{"formula": "SiO2 on Si(001) under 1.5% biaxial tension", "case": "mean line of the regular Si atoms inside the amorphous SiO2 in a stack", "xc": "PBEsol ΔSCF on HSE06 geometries", "remark": "one small model of the interface; the frozen core made Si's shifts 12% too large in test molecules; includes this model's interface dipole", "core-level Si 2p binding-energy shift (relative to the mean line inside the Si) [eV]": 3.92}